compound; space group; functional; compression modulus [GPa]
MgNdNi2P2; P-3m1; SevenNet-l3i5 (machine-learned potential); 132
Co3 Mn1 Ni3 Pt1; P4mm; PET-OMat-S (machine-learned potential); 165
Al1 Ni3 U2; P63/mmc; DFT (PBEsol); 154
Al1 Co4 Mn2 Sn1; R-3m; PET-OMat-S (machine-learned potential); 175